{"compound": "2-atom manganese nucleus on the surface of monolayer WS2", "system": "lowest form found, unreacted with the surface", "method": "HSE06+D3(BJ)//r2SCAN+rVV10", "remark": "the same calculation in r2SCAN+rVV10 missed its lab check; rests on an intact structure that is metastable against reacting with the surface; its magnetic state differs between methods", "−E_form per atom of the adsorbed cluster, relative to isolated adatoms (positive = stable) [eV]": 0.36, "energy to remove one atom from the cluster as an isolated adatom [eV]": 0.72, "E_b/n relative to isolated gas-phase atoms (positive = bound) [eV]": 0.80}
{"compound": "bare C54-TiSi2(001)", "system": "Si atom (bonded to 3 Cl and Si, and to Si of the surface) of intact adsorbed Si2Cl6, coverage 0.64 per nm²", "method": "r2SCAN on r2SCAN+rVV10 geometries", "remark": "the thin slab distorts; the surface is metastable, as it has a lower form; partly dissociated, with a bond stretched by over 18%; at best metastable, as a reacted form is lower; a bond of the surface opens", "ground-state partial charge on Si from Bader analysis [e]": 1.19, "Bader charge on Si in the core-hole state, including the charge of the hole [e]": 0.39, "change in adsorbate Bader electron population from the ground state to the core-hole state (overestimates electron transfer)": 1.01}
{"compound": "Al(CH3)2Cl2* dissociation into Al(CH3)Cl2* and CH3* on the Al/Sc-terminated Al3Sc(111) surface", "method": "RPBE//rev-vdW-DF2", "remark": "a lower path, on which other bonds change too, may exist; only an estimate, as no saddle converged", "forward barrier E_a,fwd, referenced to the adsorbed reactant [eV]": 1.20}
{"compound": "a-Ga-Zn-O (cation ratio Ga:Zn = 1:5)", "system": "Zn atom (bonded to 4 O; 2.60 Å from the defect) at interstitial H (charge -1; as a hydroxyl; nearest metals Zn at 2.5 Å, Zn at 2.5 Å, Zn at 2.6 Å, Zn at 2.6 Å and Zn at 3.1 Å)", "method": "r²SCAN", "remark": "not checked against measurements; a learned potential made the glass; metals trap two of the electrons, and in HSE06 such forms are almost never as stable as charge +1; includes a lasting rearrangement of the glass; without the cell's charged background, about 0.2 eV higher per unit of positive charge; with the core hole its sign may differ", "Zn 1s XPS binding energy shift (initial-state approximation) referenced to the mean of all Zn sites in the defect-free film [eV]": 0.42, "initial-state Zn 1s core-level binding energy shift relative to the same atom in the defect-free structure [eV]": 0.35}